bare GaAs(110), N atom (bonded to 2 C and Sn, and to Ga of the surface) of intact adsorbed Sn(NMe2)4, coverage 0.74 per nm² by r2SCAN+rVV10 (remark: partly dissociated, with a bond stretched by over 18%) → bond length N-C 1.47 Å, bond length N-Sn 2.19 Å, bond length N-Ga (to the surface) 2.07 Å, height above the adsorbate-free surface's top heavy atom 1.6 Å
reaction Ir(CH2CHCH2)(CO)3* + O* → Ir(CH2CCH2)(CO)3* + OH* on Ir(211) precovered with 7.7 O per nm², simulation cell of 1.82 nm² in the surface plane by r2SCAN+rVV10//rev-vdW-DF2 (remark: the same calculation in rev-vdW-DF2 missed its lab check on clean surfaces' barriers; an adsorbed state may be short-lived; it may split as it lands; the barrier may be too high, as the path starts above the reactants' lowest state) → activation barrier from the separately adsorbed reactants 1.78 eV
α-cristobalite SiO2(101) with 4.9 single silanols per nm², reaction Al-O-H* + Zr(NMe2)4 → Al-O-Zr(NMe2)3* + HNMe2 (next cycle's ligand exchange; following O-H* + AlMe3 → O-AlMe2* + CH4 and then O-AlMe2* + H2O → O-AlMe(OH)* + CH4 and then O-AlMe(OH)* + H2O → O-Al(OH)2* + CH4; the grafted Al is bonded to one O and one OH of the surface), 1.63 nm² cell by transition-state theory on RPBE//r2SCAN+rVV10 (remark: r2SCAN+rVV10 missed its lab check on barriers; a lower path may exist; other bonds change too; the starting surface has a lower form) → log10 of the rate constant of crossing the barrier in s⁻¹ (from the adsorbed state, 100 °C) 6.7, log10 of the rate constant of crossing the barrier in s⁻¹ (from the adsorbed state, 200 °C) 8.1, log10 of the rate constant of crossing the barrier in s⁻¹ (from the adsorbed state, 300 °C) 9.0, log10 of the rate constant of crossing the barrier in s⁻¹ (from the adsorbed state, 400 °C) 9.6
amorphous In-Ga-Zn oxide (In:Ga:Zn = 1:4:1), O atom (bonded to 1 In and 2 Ga; 2.52 Å from the defect) at an O vacancy holding one H (charge -1; as H on metal; the missing O was bonded to 1 In and 2 Ga; nearest metals In at 1.7 Å, Ga at 1.9 Å, Ga at 1.9 Å, Ga at 3.2 Å and Ga at 3.6 Å) by LAK on r2SCAN geometries (remark: such values missed their lab check; a learned potential made the glass; metals trap two of the electrons, and in HSE06 such forms are almost never as stable as charge +1; the sign means little, as η is near 1) → quadrupole coupling C_Q of ¹⁷O -4.18 MHz
uncovered (111) face of rhodium, band of the bend of CH bonded to two C and Rh (mixed with the C-C stretch of CH bonded to two C and Rh; the 3rd highest in wavenumber of 6 such; 2 modes per cell) at the reacting site before the step C5H5* + H* → CpH (earlier: CpH dissociates at a bond to H), lateral cell size 1.0 nm² by rev-vdW-DF2 (remark: not checked against measurements) → infrared intensity (per cell, field normal to the surface) 0.3 km/mol
amorphous In-Ga mixed oxide with a molar In-to-Ga ratio of 1:2, O atom (neighbours Ga at 1.88 Å (which has 4 O), Ga at 1.92 Å (3 O), Ga at 2.01 Å (5 O); 2.69 Å from the defect) at an O vacancy holding one H (charge -1; as H on metal; the missing O was bonded to 2 In and 1 Ga; nearest metals In at 1.9 Å, In at 1.9 Å, Ga at 1.9 Å, In at 3.3 Å and Ga at 3.5 Å) by r²SCAN (remark: not checked against measurements; a learned potential made the glass; metals trap two of the electrons, and in HSE06 such forms are almost never as stable as charge +1; without the cell's charged background, about 0.2 eV higher per unit of positive charge; with the core hole its sign may differ) → initial-state O 1s binding-energy shift (relative to its element's mean in the defect-free film) 0.21 eV, initial-state O 1s binding-energy shift (relative to the same atom without the defect) -0.55 eV
slab of Pca2_1 Hf0.5Zr0.5O2(111) in contact on both sides with the (111) surface of short-circuited platinum electrodes, 6 cation planes thick, ordered alloy, fcc Pt strained to fit the film, abrupt single-domain model, polarization counted from cubic fluorite, with 1/2 O added and 1/2 H added for each outermost cation at its top interface, polarized away from the top interface, at the interface that the polarization points away from by r2SCAN+rVV10 (remark: not checked against measurements; an electrode reconstructed) → areal density of contacts from the film's O to the electrode's Pt 11.0 per nm², shortest length of contacts from the film's O to the electrode's Pt 2.00 Å, mean length of contacts from the film's O to the electrode's Pt 2.19 Å, areal density of contacts from the film's Hf to the electrode's Pt 2.2 per nm², shortest length of contacts from the film's Hf to the electrode's Pt 3.60 Å, mean length of contacts from the film's Hf to the electrode's Pt 3.60 Å
N2O adsorbed on bare Ni(111), coverage 1.20 per nm², intact by vdW-DF2 (remark: the same calculation in r2SCAN+rVV10 missed its lab check; at best metastable, as a reacted form is lower in r2SCAN+rVV10) → adsorption energy (negative if bound) -0.14 eV